Simulation summary

## rhombohedral KCd₂Zn₂P₃ [R3̄m]
the study of doping limits (r²SCAN, against HSE06's band edges) results
n-type doping limit below the conduction band minimum: 0.34 eV
Fermi-level limit for hole doping, measured upward from the top of the valence band: -0.36 eV

## Na2Hg3S4 [Pbca]
the study of doping limits (r²SCAN, against HSE06's band edges) results
n-type doping limit below the conduction band minimum: 0.45 eV
Fermi-level limit for hole doping, measured upward from the top of the valence band: 0.56 eV

## orthorhombic SnICl [Pnma]
the study of doping limits (r²SCAN+rVV10, against HSE06's band edges) results
n-type doping limit below the conduction band minimum: 1.25 eV